Computed values

DFT-HSE06 gives P on Si's site in Si2N2O in Cmc21 (charge 0, spin 1/2, about C1 symmetry, nucleus: Si with 1 O at 1.65 Å and 3 N at 1.72 to 1.73 Å, 3.02 Å from the atom with the most spin) (remark: this charge is never the stable one) a Voronoi atomic spin population ρ of 0.005 electrons, a N$_{s}$↑ − N$_{s}$↓ in the atom's PAW sphere of -0.001 electrons, a site-projected net spin of p character (PAW sphere) of 0.001 electrons and a N$_{d}$↑ − N$_{d}$↓ in the atom's PAW sphere of 0.002 electrons.
ωB97M-V//ωB97X-D3(BJ) predicts that the gas-phase dissociation SnHCl2⁺ → SnCl2⁺ + H (remark: not checked against measurements) has a 0 K dissociation energy of 2.78 eV.
r2SCAN-D4//ωB97X-D3(BJ) gives Br atom elimination upon electron attachment to isolated NBr$_{3}$ yielding NBr$_{2}$⁻ as fragments held weakly together (remark: not checked against measurements) a thermodynamic threshold (T = 0 K) of -1.30 eV.
LAK ΔSCF on r2SCAN geometries predicts that a Ga atom (with a share of the trapped electrons; neighbours O at 1.87 and 2.03 Å; nearest metal Zn at 2.53 Å; 3.81 Å from the defect) at interstitial H (charge -1; as a hydroxyl; nearest metals Ga at 2.2 Å, Zn at 2.4 Å, In at 2.7 Å, Ga at 2.8 Å and Zn at 2.9 Å) in low-density amorphous structure of InGaZnO$_{4}$ at 5.53 grams per cubic centimetre (remark: not checked against measurements; a learned potential made the glass; metals trap two of the electrons, and in HSE06 such forms are almost never as stable as charge +1; includes a lasting rearrangement of the glass; without the cell's charged background, about 0.2 eV higher per unit of positive charge) has a Ga 2p BE shift vs. mean Ga BE of the defect-free film of 0.34 eV.
ωB97X-D3(BJ) predicts that gaseous CrO2⁺ (doublet, cation of: chromium dioxide) has a harmonic wavenumber of normal mode 1 of 3 in order of increasing frequency of 395 cm^-1, a harmonic wavenumber of normal mode 2 of 3 in order of increasing frequency of 1012 cm^-1 and a harmonic wavenumber of normal mode 3 of 3 in order of increasing frequency of 1030 cm^-1.
r2SCAN+rVV10 predicts that CH$_{4}$/fluorinated α-Al$_{2}$O$_{3}$(0001) (15.3 bridging F nm⁻²) (non-dissociative adsorption, θ = 0.73 nm⁻²) has a substrate deformation energy E$_{def}$,sub of 0.00 eV, an E$_{def}$(adsorbate) of 0.00 eV, an interaction energy of the deformed adsorbate and surface of -0.11 eV, a nonlocal dispersion component of E$_{ads}$ of -0.08 eV, a ΔZPVE upon adsorption of 0.02 eV and a highest normal-mode wavenumber of the adsorbate in the harmonic approximation of 3151 cm^-1.
binary-encounter-Bethe (BEB) theory on Hartree-Fock orbitals with an ωB97M-V threshold gives gaseous Si(vinyl)2 (name: divinylsilicon) (remark: not checked against measurements) a k$_{ion}$ (Maxwellian electrons, k$_{BT}$ = 2 eV) of 8e-16 m³/s, a k$_{ion}$ (Maxwellian electrons, k$_{BT}$ = 3 eV) of 4.9e-15 m³/s, a k$_{ion}$ (Maxwellian electrons, k$_{BT}$ = 5 eV) of 2.5e-14 m³/s and a k$_{ion}$ (Maxwellian electrons, k$_{BT}$ = 10 eV) of 1.1e-13 m³/s.
CCSD(T)//ωB97X-D3(BJ) gives the O⁻ + YF⁺ ion-pair channel of gas-phase YOF under electron impact (remark: not checked against measurements) a thermodynamic threshold (T = 0 K) of 11.33 eV.
harmonic transition-state theory on rev-vdW-DF2 predicts that the reaction Ru(C2H5)(Cp)* → Ru(C2H5)* + (Cp)* on Ru(10-15) (remark: this method missed its lab check on barriers) has a log10 of the forward rate constant in s⁻¹ at 200 °C of 11.5, a log10 of the forward rate constant in s⁻¹ at 300 °C of 11.8, a log10 of the forward rate constant in s⁻¹ at 400 °C of 12.0 and a log₁₀(k_−1/s⁻¹), reverse step, per site with θ = 1 for each reacting adsorbate, T = 300 °C of 7.5.
ωB97M-V without VV10//ωB97X-D3(BJ) gives gaseous AlH2(nPr) (name: dihydrido(propyl)aluminium) a dipole moment μ of 0.99 D.
HSE06 (relaxed in HSE06) predicts that interstitial H in amorphous Ga2O3 (remark: a learned potential made the glass; not checked against measurements; some of its traps are shallow in r2SCAN, and may ionise in a larger cell) has a standard deviation among sites of the energy of the hydroxyl form with two neighbouring trapped electrons minus that of the hydride form in the -1 charge state of 0.45 eV.
DFT-HSE06 predicts that o-ZrO$_{2}$ (Pca2₁, polar) with 4.69% of O sites vacant and uncompensated (zero external stress, Zr$_{32}$O$_{61}$ periodic cell, one domain, index 1 for the long axis and 3 for the polar axis, pointing along P relative to fluorite) (remark: not checked against measurements) has a d$_{33}$ of -3.8 pm/V, a d$_{31}$ of -2.8 pm/V, a d$_{32}$ of -2.3 pm/V, a d$_{15}$ of -3.2 pm/V, a d$_{24}$ of 7.1 pm/V and a thin-film piezoelectric coefficient d33,f along c, substrate-clamped of -5.42 pm/V.
r2SCAN+rVV10 predicts that O vacancy in the vicinity of the a-InGaZn$_{4}$O$_{7}$/a-Al$_{2}$O$_{3}$ interface (2.6 Å into the amorphous InGaZn4O7 from interface 2, total charge 0, reaction: the O vacancy + H2 → 2 H on its cations) (remark: one path at one site in one model; not checked against measurements) has an E$_{TS}$ − E$_{FS}$ of 1.20 eV.
r2SCAN+rVV10 gives aniline adsorbed on alpha-cristobalite SiO$_{2}$(101) with a surface Cl concentration of 4.9 atoms nm⁻² (1.63 nm² supercell) (remark: not checked against measurements) an adsorption energy for molecular (undissociated) adsorption, negative if favourable of -0.42 eV.
DFT-PBEsol predicts that interstitial O at the Σ27 35.4° asymmetric GB (1 -4 1)/(-11 -4 5) in fcc Rh (stability rank 46 (of 146 sites, from the most stable down) by ML interatomic potential, 1.09 solute atoms per nm² of area) (remark: not checked against measurements) has an energy of segregation from the most favorable bulk Rh site (negative for exothermic segregation) of -1.35 eV.
RPBE//r2SCAN+rVV10 gives the reaction Zr* + CO(g) → Zr(CO)* at a top Zr atom (originally bonded to 6 F) on ZrF$_{4}$ (β polymorph), (-111) surface (1.80 nm² surface cell) (remark: not checked against measurements) a ΔE of ligand uptake of 0.19 eV.